- α-arsenic telluride: r2SCAN+rVV10 density 6.04 g/cm3, decomposition energy ΔEd (compound minus competing phases) -7 meV/atom, E_coh 2.73 eV atom⁻¹ [experiment: density = 6.25 g/cm³ (monoclinic), cohesive energy = 2.64 eV per atom (heats of formation)]
- Ir2Mg3Ba12 in Immm, #71: r2SCAN density 4.52 g/cm3, E_coh 2.67 eV atom⁻¹, DOS at EF 0.80 per eV per atom
- Sn3Ni5Ce in Cmcm, #63: r2SCAN density 8.39 g/cm3, decomposition energy ΔEd (compound minus competing phases) 94 meV/atom, E_coh 4.38 eV atom⁻¹, DOS at EF 0.65 per eV per atom
- Pd2CaGe2 in I4/mmm, #139: r2SCAN density 7.05 g/cm3, decomposition energy ΔEd (compound minus competing phases) -34 meV/atom, E_coh 4.34 eV atom⁻¹, DOS at EF 0.50 per eV per atom
- FeTc3 in P63/mmc, #194: r2SCAN density 10.72 g/cm3, decomposition energy ΔEd (compound minus competing phases) 66 meV/atom, E_coh 5.80 eV atom⁻¹, DOS at EF 0.85 per eV per atom
- GdVB2O6 in R-3, #148: r2SCAN density 5.11 g/cm3, decomposition energy ΔEd (compound minus competing phases) 27 meV/atom, E_coh 6.76 eV atom⁻¹
- Ni8La8I3 in P-6m2, #187: r2SCAN density 6.30 g/cm3, decomposition energy ΔEd (compound minus competing phases) 36 meV/atom, E_coh 4.45 eV atom⁻¹, DOS at EF 0.95 per eV per atom
- TiCCl4F4 in P-1, #2: r2SCAN density 2.23 g/cm3, decomposition energy ΔEd (compound minus competing phases) 43 meV/atom, E_coh 3.99 eV atom⁻¹
- VMn3 in Fm-3m: r2SCAN density 6.32 g/cm3, decomposition energy ΔEd (compound minus competing phases) 31 meV/atom, E_coh 3.68 eV atom⁻¹, DOS at EF 0.83 per eV per atom
- CdCs3Br5 in I4/mcm, #140: r2SCAN+rVV10 density 4.29 g/cm3, decomposition energy ΔEd (compound minus competing phases) 10 meV/atom, E_coh 2.95 eV atom⁻¹
- Ta3WMoC4 in R3m: r2SCAN density 13.91 g/cm3, E_coh 8.01 eV atom⁻¹, DOS at EF 0.34 per eV per atom
- beryllium silicon nitride (BeSiN2) in Cm, #8: r2SCAN density 3.23 g/cm3, decomposition energy ΔEd (compound minus competing phases) 41 meV/atom, E_coh 5.87 eV atom⁻¹ [experiment: BeSiN2 (wurtzite, P63mc): density = 3.24 g/cm³ (X-ray density)]
- NiLaSrO4 in Cmmm, #65: r2SCAN density 6.40 g/cm3, E_coh 5.77 eV atom⁻¹
- Ta3Na2Se9 in Amm2, #38: r2SCAN density 6.10 g/cm3, E_coh 4.40 eV atom⁻¹, DOS at EF 0.18 per eV per atom
- Tl4Mg5Gd3 in P2/m, #10: LDA density 8.30 g/cm3, DOS at EF 0.58 per eV per atom
- rubidium lead trichloride (RbPbCl3) in Cmcm, #63: r2SCAN+rVV10 density 4.32 g/cm3, decomposition energy ΔEd (compound minus competing phases) 68 meV/atom, E_coh 3.32 eV atom⁻¹
- CoLaSi in P4/nmm, #129: r2SCAN density 6.18 g/cm3, decomposition energy ΔEd (compound minus competing phases) -68 meV/atom, E_coh 5.08 eV atom⁻¹, DOS at EF 0.27 per eV per atom
- BaHg2Sb2 in Pnma: r2SCAN density 8.18 g/cm3, decomposition energy ΔEd (compound minus competing phases) 16 meV/atom, E_coh 2.14 eV atom⁻¹, DOS at EF 0.054 per eV per atom
- ferroelectric potassium dihydrogen arsenate: r2SCAN+rVV10 density 2.95 g/cm3, decomposition energy ΔEd (compound minus competing phases) -27 meV/atom, E_coh 4.01 eV atom⁻¹ [experiment: KH2AsO4 (I-42d): density = 2.867 g/cm³ (specific gravity)]
- InHgPd3Mg in P4/nmm, #129: r2SCAN density 10.81 g/cm3, decomposition energy ΔEd (compound minus competing phases) 10 meV/atom, E_coh 3.36 eV atom⁻¹, DOS at EF 0.37 per eV per atom
- Na2NbAsO6 in Imma: r2SCAN density 4.12 g/cm3, decomposition energy ΔEd (compound minus competing phases) 124 meV/atom, E_coh 4.94 eV atom⁻¹
- B2CS in I-42d: r2SCAN density 3.09 g/cm3, E_coh 5.96 eV atom⁻¹
- SnSe2 in Pnnm: PBE density 5.56 g/cm3, E_coh 2.98 eV atom⁻¹, DOS at EF 0.04 per eV per atom [experiment: SnSe2 (P-3m1): cohesive energy = 3.03 eV per atom (heats of formation); SnSe2 (trigonal, P-3m1): density = 6.01 g/cm³]
- BiLuCsF7 in Cmcm, #63: r2SCAN density 5.91 g/cm3, decomposition energy ΔEd (compound minus competing phases) 14 meV/atom, E_coh 4.76 eV atom⁻¹
- LiMn4AsTe3 in P2221: r2SCAN+rVV10 density 4.91 g/cm3, decomposition energy ΔEd (compound minus competing phases) 29 meV/atom, E_coh 3.49 eV atom⁻¹
- Zr2Sr3O7 in I4/mmm, #139: r2SCAN density 5.16 g/cm3, decomposition energy ΔEd (compound minus competing phases) 37 meV/atom, E_coh 6.49 eV atom⁻¹
- FeSbSe in P21/c: r2SCAN density 7.90 g/cm3, decomposition energy ΔEd (compound minus competing phases) 137 meV/atom, E_coh 3.38 eV atom⁻¹ [experiment: density = 7.65 g/cm³ (arsenopyrite type, 298 K, X-ray density)]
- Pa2FeO6 in P42/mnm, #136: r2SCAN+U density 7.93 g/cm3, decomposition energy ΔEd (compound minus competing phases) 50 meV/atom
- ThIr in Cmcm: r2SCAN density 15.02 g/cm3, E_coh 7.62 eV atom⁻¹, DOS at EF 0.586 per eV per atom
- Ca2SrSiH2 in Pnma, #62: r2SCAN density 2.51 g/cm3, E_coh 3.13 eV atom⁻¹
- Nb2RuB2 in P4/mbm: r2SCAN density 8.64 g/cm3, decomposition energy ΔEd (compound minus competing phases) 44 meV/atom, E_coh 6.99 eV atom⁻¹, DOS at EF 0.48 per eV per atom
- Al2Hg5Cl8 in P-1, #2: r2SCAN+D4 density 5.18 g/cm3, decomposition energy ΔEd (compound minus competing phases) 5 meV/atom